Calculations on the (100) surface of VNi2Ga (I4/mmm) (7.8 Å film) with PBEsol yield a work function Φ of 4.7 eV.

Calculations on a CsCuBr3(100) slab (I4/mmm, No. 139) (slab thickness = 14.6 Å) with HSE06 yield an electron affinity χ of 5.9 eV.